Simulation summary

[r²SCAN] cubic CsO4Cl, uniaxial [110] strain of +1%, laterally clamped: elastic strain energy = -0.192 meV/atom, σ (uniaxial, tension positive) = 0.224 GPa